Computed values

| formula | symmetry | case | functional | result |
|---|---|---|---|---|
| orthorhombic LiNiRhO4 | Imma | - | r2SCAN+U | D_calc 5.34 g/cm3; ΔE vs. competing phases 16 meV atom⁻¹; DOS at E_F 0.22 per eV per atom |
| tetragonal BaHgSnTe4 | P4/nbm | - | r2SCAN+rVV10 | D_calc 6.03 g/cm3; ΔE vs. competing phases 14 meV atom⁻¹; cohesive energy per atom 3.07 eV/atom |
| cubic NpN2 | Fm-3m | - | r²SCAN | D_calc 12.33 g/cm3; ΔE vs. competing phases 160 meV atom⁻¹; cohesive energy per atom 5.79 eV/atom; DOS at E_F 0.93 per eV per atom |
| monoclinic MoCo3Ni3 | P2_1/m | - | r²SCAN | D_calc 9.50 g/cm3; ΔE vs. competing phases 35 meV atom⁻¹; cohesive energy per atom 4.82 eV/atom; DOS at E_F 0.82 per eV per atom |
| tetragonal MoN9 | I4/m | - | r²SCAN | D_calc 2.18 g/cm3; ΔE vs. competing phases 190 meV atom⁻¹; cohesive energy per atom 4.83 eV/atom; DOS at E_F 0.08 per eV per atom |
| orthorhombic CuAuGe | Pmm2 | - | r²SCAN | D_calc 10.61 g/cm3; ΔE vs. competing phases 103 meV atom⁻¹; cohesive energy per atom 3.67 eV/atom; DOS at E_F 0.21 per eV per atom |
| MgSb3 | Im-3 | no spin | r2SCAN+rVV10 | D_calc 5.14 g/cm3; cohesive energy per atom 2.62 eV/atom; DOS at E_F 0.473 per eV per atom |
| hexagonal InCrS2 | P6_3/mmc | - | r²SCAN | D_calc 4.82 g/cm3; cohesive energy per atom 3.72 eV/atom; DOS at E_F 0.057 per eV per atom |
| cubic LiHfPtAl | F-43m | - | r²SCAN | D_calc 10.91 g/cm3; ΔE vs. competing phases -110 meV atom⁻¹; cohesive energy per atom 5.27 eV/atom |
| orthorhombic SrSn2Se5 | Pna2_1 | - | r2SCAN+rVV10 | D_calc 5.33 g/cm3; ΔE vs. competing phases 33 meV atom⁻¹; cohesive energy per atom 3.69 eV/atom |
| monoclinic Mg2MnNi2Ga | C2 | - | r²SCAN | D_calc 5.51 g/cm3; ΔE vs. competing phases 85 meV atom⁻¹; cohesive energy per atom 3.34 eV/atom; DOS at E_F 0.59 per eV per atom |
| orthorhombic Co2NbSi | Cmc2_1 | - | r²SCAN | D_calc 7.89 g/cm3; ΔE vs. competing phases 136 meV atom⁻¹; cohesive energy per atom 5.52 eV/atom; DOS at E_F 0.52 per eV per atom |